Calculated properties

formula	symmetry	system	functional	remark	result
α-cristobalite SiO2(101) with 4.9 single silanols per nm²	-	surface O atom (bonded to Si, and to Al of the adsorbate; 0.4 Å below the adsorbate-free surface's top heavy atom) beside the adsorbed product of the step O-AlCl2* + NH3 → O-AlCl(NH2)* + HCl (earlier: AlCl3 monomer binds at O-H and loses Cl as HCl), coverage 0.61 per nm²	HSE06 ΔSCF on r2SCAN+rVV10 geometries	its lab check passed, but had no case like this; the product may have lower forms	core-level O 1s binding energy (from the vacuum level of the adsorbate-free surface, calibrated to one measured line) 537.00 eV; core-level O 1s binding-energy shift (relative to the substrate's own line) -0.95 eV
MeOH adsorbed on bare β-Mo2N(001)	-	molecularly adsorbed at 0.69 per nm²	RPBE	the surface is metastable, as it has a lower form	shortest bond from adsorbate O to surface Mo 2.36 Å
gas-phase dissociative electron attachment e⁻ + TaF5(NMe3) → TaF4(NMe3)⁻ (as loosely held pieces) + F	-	-	ωB97M-V//ωB97X-D3(BJ)	not checked against measurements	thermochemical threshold energy at 0 K 5.30 eV
gaseous CHF3	-	name: trifluoromethane	ωB97X-D3(BJ)	-	zero-point energy 0.692 eV; lowest harmonic wavenumber 506 cm-1; highest harmonic wavenumber 3150 cm-1
IGZO	P2/m	F_O-Li_Zn complex, Ga and Zn ordered in rows, charge +2, spin 1, on the O site with 3 In and 1 Zn at a mean 2.12 Å, about C1 symmetry, nucleus: Ga with 5 O at 1.87 to 2.11 Å, 1.91 Å from the atom with the most spin	PBEsol on HSE06 geometries	-	quadrupole coupling eQVzz/h of ⁶⁹Ga -10.8 MHz; net spin on the atom (in its Voronoi cell) -0.007 electrons
a-InZnO (In:Zn = 1:1)	-	In atom (neighbours O at 2.13, 2.14, 2.15, 2.21, 2.23 and 2.40 Å; nearest metal Zn at 3.01 Å; 3.5 Å from the defect) at an O vacancy (charge +1; the missing O was bonded to 3 In; nearest metals In at 1.9 Å, In at 2.1 Å, In at 2.7 Å, Zn at 3.0 Å and Zn at 3.3 Å)	HSE06 on r2SCAN geometries	a learned potential made the glass; this form is never the stable one in HSE06	net s spin on the atom (in its PAW sphere) -0.001 electrons; net p spin on the atom (in its PAW sphere) -0.001 electrons; net d spin on the atom (in its PAW sphere) 0.000 electrons
tantalum	Im-3m	shear plane (112), shear direction [-1-11], remaining stresses zero	r2SCAN	-	volume change (at 1.4% shear strain) 0.0 %; volume change (at 3.5% shear strain) 0.0 %; volume change (at 7% shear strain) 0.2 %; volume change (at 10.5% shear strain) 0.3 %; volume change (at 14% shear strain) 0.5 %
O vacancy near the interface of amorphous SiO2 on rutile SnO2(101)	-	0.3 Å into the rutile SnO2 from interface 1, total charge +1, reaction: H in the O vacancy → the vacancy + H on a nearby anion	HISS + transition-state theory with a kT/h prefactor	one path at one site in one model; not checked against measurements	log10 of the zero-point-corrected forward rate per second (at 125 °C) 0.3; log10 of the zero-point-corrected forward rate per second (at 400 °C) 5.7
single chlorine atom on the (100) face of copper	-	-	PBEsol	the same calculation in r2SCAN+rVV10 missed its lab check on barriers	hopping diffusion barrier in the easiest direction 0.132 eV
the reaction Mo(CH2CHCH2)(Cp)* → Mo(Cp)* + CH2CHCH2* on Mo(321)	-	-	RPBE//rev-vdW-DF2	this method puts whole depositions too far uphill	reaction energy (each species adsorbed separately) -0.25 eV
VIr3	Pm-3m	averaged over orientations, single crystal with fully diffuse surfaces	r2SCAN + a Boltzmann size-effect model	not checked against measurements; its bulk resistivity comes from a calculation that missed its lab check	thin-film resistivity at 295 K (5 nm thick) 21.2 μΩ cm; thin-film resistivity at 295 K (10 nm thick) 16.2 μΩ cm; thin-film resistivity at 295 K (20 nm thick) 13.5 μΩ cm; thin-film resistivity at 295 K (50 nm thick) 11.8 μΩ cm
ZrO₂ in the tetragonal P42/nmc phase	-	lattice-matched to the polar phase's (001) plane under -1% biaxial strain, in its own preferred orientation by energy	HSE06 on r2SCAN+rVV10 geometries	the same calculation in r2SCAN+rVV10 missed its lab check	energy relative to the polar Pca21 film 30.8 meV per formula unit
a-InZnO (In:Zn = 1:3)	-	In atom (bonded to 6 O at 2.12 to 2.30 Å) (the higher in coupling of 2 such), quenched, defect-free, sample ID 3	r2SCAN with semicore states	such values missed their lab check, which had only other elements; a learned potential made the glass	quadrupole coupling C_Q of ¹¹⁵In 178 MHz
clean (0001) surface of ruthenium	-	tetrakis(dimethylamido)hafnium adsorbed on a full inhibitor layer of methoxytrimethylsilane (bound by SiMe3(OMe) → SiC4H11O* + ½ H2; 2.5 per nm²), less one molecule per cell,, lateral cell area: 1.57 nm²	transition-state theory on rev-vdW-DF2//r2SCAN+rVV10	not checked against measurements; with estimated vibrations	log10 of the rate constant of molecular desorption in s⁻¹ (150 °C) 11.5
single gas-phase pair of neutral Rh and Re atoms	-	lowest-lying state found, unrestricted orbitals	scalar-relativistic r2SCAN	-	expectation value of S² (0.4 Å apart) 6.01; expectation value of S² (0.45 Å apart) 6.01; expectation value of S² (0.5 Å apart) 6.01; expectation value of S² (0.6 Å apart) 12; expectation value of S² (0.7 Å apart) 12; expectation value of S² (0.8 Å apart) 6.36
clean (110) surface of tungsten	-	reaction Mo(NtBu)2(NMe2)2 → Mo(NtBu)2(NMe2)* + NMe2* (Mo(NtBu)2(NMe2)2 = bis(tert-butylimido)bis(dimethylamido)molybdenum) at a full inhibitor layer of bis(dimethylamino)dimethylsilane (bound by SiMe2(NMe2)2 → SiC4H12N* + C2H6N*; 1.3 per nm²), less one molecule per cell,, lateral cell area: 1.48 nm²	r2SCAN+rVV10	not checked against measurements; an unconfirmed saddle; the inhibitors move aside, over an unknown barrier	transition-state energy (relative to the separated reactants) -3.47 eV; shift of the transition-state energy by the inhibitor (inhibited less uninhibited surface, each at its best site) 1.97 eV
otherwise clean Si0.5Ge0.5(001)-2×1, strained to the lattice of Si (−2.0%)	-	reaction SiH2CH3* → SiH(CH3)* + H* (decomposition of an adsorbed fragment; the group's H moves to a surface Si atom that is three or more bonds from its site, and its Si atom bonds to a surface Ge atom that is two bonds from its site) at the two atoms of one dimer (Si-SiH2CH3 and Si-H), 2.36 nm² cell	HSE06-D3(BJ)//r2SCAN+rVV10	not checked against measurements; a state with two lone dangling bonds may have a lower, spin-polarized form; one random arrangement of the alloy	reaction energy -0.14 eV
Si(OH)₃(OCH₃) + H₂O → CH₃OH + Si(OH)₄ (in water)	-	purely implicit solvation in pure water, undissociated molecules at 1 M	LC-ωPBE-D3(BJ)/SMD//B3LYP-D4	checked against only a few measurements	Gibbs energy of reaction at 25 °C -9.3 kJ/mol
CHC adsorbed on IrSi(011) with Si termination (axes b < a < c)	-	simulation cell of 1.57 nm² in the surface plane	optB88-vdW//rev-vdW-DF2	not checked against measurements; the surface itself rearranges	mean formation energy per adsorbate (5.1 per nm², against CH4(g) and H2(g)) 3.51 eV; mean formation energy per adsorbate (7.6 per nm², against CH4(g) and H2(g)) 3.59 eV; mean formation energy per adsorbate (12.1 per nm², against CH4(g) and H2(g)) 3.92 eV
supported Sb_3 cluster on bare c-TaN(100) with a distorted substrate	-	most stable cluster geometry obtained, surface reaction not included	RPBE	the same calculation in r2SCAN+rVV10 missed its lab check; a soft, vacancy-free slab, unlike the real crystal	binding energy per atom against isolated adatoms (positive if bound) 0.53 eV; energy to detach one atom as an isolated adatom 0.61 eV; binding energy per atom against free atoms (positive if bound) 2.73 eV
AlN(10-10), with one OH on each top Al and one H on each top N, after adsorbing 2.2 HCl per nm²	-	reaction HCl(g) → HCl(surface, split or whole), lateral cell area of 0.93 nm²	RPBE//r2SCAN+rVV10	not checked against measurements; a rebuilt layer, which a real surface needn't reach; the starting surface has a lower form	mean reaction energy (from zero up to this coverage) -0.68 eV; mean reaction energy (from 1.1 per nm² up to this coverage) -1.11 eV
reaction CoCl₂(OH)(g) → CoCl(OH)(g) + Cl(g)	-	-	ωB97M-V//ωB97X-D3(BJ)	not checked against measurements	bond dissociation energy at 0 K 1.84 eV
silicon-I	-	B_Si-Crᵢ complex, charge 0, spin 5/2, about C3v symmetry, nucleus: Si with 4 Si at 2.36 to 2.41 Å and 1 Cr at 2.79 Å, 2.79 Å from the atom with the most spin, mean of 3 alike	DD-PBE0 on HSE06 geometries	the isotropic part lacks core polarization	isotropic ²⁹Si hyperfine coupling a -0.07 MHz; axial ²⁹Si hyperfine coupling b (A∥ = a + 2b) -1.41 MHz
tetragonal BaTiO₃(001) film (space group P4mm) between two short-circuited RuO₂-terminated SrRuO₃(001) electrodes	-	film: 17 cation layers, termination: BaO, biaxial strain: -2%, electrodes: SrRuO₃ (cubic perovskite) strained to the film, model: abrupt single-domain	r2SCAN+rVV10	not checked against measurements; carriers spilled into the film in r2SCAN+rVV10, so barriers and fields reflect a pinned band edge, not the interface	out-of-plane polarization in the film's middle as a share of the bulk's 78 %